Calculated properties

## Nb4GaB(221) surface (space group No. 124)
r²SCAN results
surface formation energy: 2.78 J/m2

## Fe6Ga5 (space group C2/m), (010) surface
r²SCAN results
surface formation energy: 1.72 J/m2

## Zr2Ir3In2 (space group R-3m), (0001) surface
r²SCAN results
surface formation energy: 0.81 J/m2

## AgCuCdSiTe4 (space group I-4), (103) surface
r²SCAN+rVV10 results
surface formation energy: 0.47 J/m2